Compound  Space group  System  Theory  Remark  Result
Cd₂SiTe₄  I4̄2m, tetragonal  -  DFT (PBEsol)  -  stiffness matrix element C33 32.02 GPa; stiffness matrix element C44 19.02 GPa; ν (Hill average) 0.296; isotropic aggregate V_P 2.771 km/s; v_t (polycrystal) 1.492 km/s; Θ_D (elastic) 154.1 K
Mg₂ZrPbO₆  R3, rhombohedral  -  DFT (PBEsol)  -  stiffness matrix element C33 209.2 GPa; stiffness matrix element C44 75.04 GPa; ν (Hill average) 0.279; isotropic aggregate V_P 6.217 km/s; v_t (polycrystal) 3.443 km/s; Θ_D (elastic) 502.1 K
GaBP2  R3m  on the lattice of GaBAs2  DFT (PBEsol)  -  stiffness matrix element C33 175.1 GPa; stiffness matrix element C44 59.73 GPa; ν (Hill average) 0.106; isotropic aggregate V_P 6.541 km/s; v_t (polycrystal) 4.343 km/s; Θ_D (elastic) 540.0 K
BaRh₃Cu₂  P6/mmm, hexagonal  -  HSEsol  -  stiffness matrix element C33 213.0 GPa; stiffness matrix element C44 63.00 GPa; ν (Hill average) 0.336; isotropic aggregate V_P 4.640 km/s; v_t (polycrystal) 2.309 km/s; Θ_D (elastic) 301.6 K
ScIrPdB₂  I4̄m2, tetragonal  -  DFT (PBEsol)  -  stiffness matrix element C33 384.5 GPa; stiffness matrix element C44 126.9 GPa; ν (Hill average) 0.264; isotropic aggregate V_P 6.374 km/s; v_t (polycrystal) 3.611 km/s; Θ_D (elastic) 521.7 K
CaAuP  I4̄m2, tetragonal  -  DFT (PBEsol)  -  stiffness matrix element C33 166.8 GPa; stiffness matrix element C44 24.67 GPa; ν (Hill average) 0.348; isotropic aggregate V_P 4.064 km/s; v_t (polycrystal) 1.963 km/s; Θ_D (elastic) 239.1 K
ZrPd  P4/nmm, tetragonal  lattice parameters set to NbPd values  DFT (PBEsol)  -  stiffness matrix element C33 327.9 GPa; stiffness matrix element C44 96.19 GPa; ν (Hill average) 0.366
GaAl₄BP₆  P3m1, trigonal  lattice parameters set to GaAl₄BAs₆ values  DFT (PBEsol)  -  stiffness matrix element C33 137.4 GPa; stiffness matrix element C44 41.77 GPa; ν (Hill average) 0.182; isotropic aggregate V_P 6.727 km/s; v_t (polycrystal) 4.193 km/s; Θ_D (elastic) 495.8 K
Pd5Sn2  P4/mmm  -  DFT (PBEsol)  -  stiffness matrix element C33 201.9 GPa; stiffness matrix element C44 82.84 GPa; ν (Hill average) 0.339; isotropic aggregate V_P 4.667 km/s; v_t (polycrystal) 2.304 km/s; Θ_D (elastic) 299.7 K
HfIrIn5  P4/mmm  -  HISS  -  stiffness matrix element C33 157.5 GPa; stiffness matrix element C44 32.41 GPa; ν (Hill average) 0.338; isotropic aggregate V_P 3.855 km/s; v_t (polycrystal) 1.909 km/s; Θ_D (elastic) 229.8 K
V₃Pd₂Pt  P4/mmm, tetragonal  -  DFT (r2SCAN)  doubtful  stiffness matrix element C33 367.2 GPa
Ca₂OF₂  P3̄m1, trigonal  -  hybrid DFT (HSE06)  -  stiffness matrix element C33 97.01 GPa; stiffness matrix element C44 59.31 GPa; ν (Hill average) 0.293; isotropic aggregate V_P 6.610 km/s; v_t (polycrystal) 3.578 km/s; Θ_D (elastic) 496.0 K
Ca₂Ir₄ZnSn₃  P4̄m2, tetragonal  -  DFT (PBEsol)  -  stiffness matrix element C33 180.1 GPa; stiffness matrix element C44 25.95 GPa; ν (Hill average) 0.400; isotropic aggregate V_P 3.856 km/s; v_t (polycrystal) 1.573 km/s; Θ_D (elastic) 194.6 K
Zr₂AuNiCu₂In₂  P4̄m2, tetragonal  -  DFT (PBEsol)  -  stiffness matrix element C33 173.0 GPa; stiffness matrix element C44 80.94 GPa; ν (Hill average) 0.341; isotropic aggregate V_P 4.585 km/s; v_t (polycrystal) 2.252 km/s; Θ_D (elastic) 295.6 K
CdCu₂I₄  I4̄2m, tetragonal  -  hybrid DFT (HSE06)  -  stiffness matrix element C33 23.13 GPa; stiffness matrix element C44 11.58 GPa; ν (Hill average) 0.273; isotropic aggregate V_P 2.353 km/s; v_t (polycrystal) 1.315 km/s; Θ_D (elastic) 134.1 K
NaScTi₂O₆  R3, rhombohedral  -  DFT (PBEsol)  -  stiffness matrix element C33 210.4 GPa; stiffness matrix element C44 55.02 GPa; ν (Hill average) 0.302; isotropic aggregate V_P 7.810 km/s; v_t (polycrystal) 4.157 km/s; Θ_D (elastic) 624.7 K
Mg₄Sc₂N  I4/mmm, tetragonal  -  DFT (r2SCAN)  -  stiffness matrix element C33 81.24 GPa; stiffness matrix element C44 41.66 GPa; ν (Hill average) 0.231; isotropic aggregate V_P 6.935 km/s; v_t (polycrystal) 4.102 km/s; Θ_D (elastic) 491.6 K
MgLaCo₂Sb₂  P3̄m1, trigonal  -  DFT (PBEsol)  -  stiffness matrix element C33 132.9 GPa; stiffness matrix element C44 64.87 GPa; ν (Hill average) 0.266; isotropic aggregate V_P 4.773 km/s; v_t (polycrystal) 2.694 km/s; Θ_D (elastic) 332.0 K
Mg₂Ga₂S₂Se₃  P3̄m1, trigonal  -  DFT (LDA)  -  stiffness matrix element C33 68.11 GPa; stiffness matrix element C44 16.78 GPa; ν (Hill average) 0.277
Mg₂HgBN₃  I4/mmm, tetragonal  -  DFT (PBEsol)  -  stiffness matrix element C33 148.3 GPa; stiffness matrix element C44 27.39 GPa; ν (Hill average) 0.398
AgAl2Se4  P-42m  on the lattice of AgAl2Te4  DFT (r2SCAN)  -  stiffness matrix element C33 18.36 GPa; stiffness matrix element C44 12.72 GPa; ν (Hill average) 0.131; isotropic aggregate V_P 2.750 km/s; v_t (polycrystal) 1.792 km/s; Θ_D (elastic) 184.3 K
NbMo₅  P3̄m1, trigonal  -  DFT (PBEsol)  -  stiffness matrix element C33 396.7 GPa; stiffness matrix element C44 140.2 GPa; ν (Hill average) 0.303; isotropic aggregate V_P 6.480 km/s; v_t (polycrystal) 3.447 km/s; Θ_D (elastic) 458.6 K
ordered Cs₀.₅K₂.₅P  P3m1, trigonal  lattice parameters set to RbK₅P₂ values  DFT (r2SCAN)  -  stiffness matrix element C33 37.96 GPa; stiffness matrix element C44 4.91 GPa; ν (Hill average) 0.326; isotropic aggregate V_P 3.399 km/s; v_t (polycrystal) 1.728 km/s; Θ_D (elastic) 174.8 K
Ag2TeBr6  R-3  -  rev-vdW-DF2  -  stiffness matrix element C33 21.70 GPa; stiffness matrix element C44 6.87 GPa; ν (Hill average) 0.315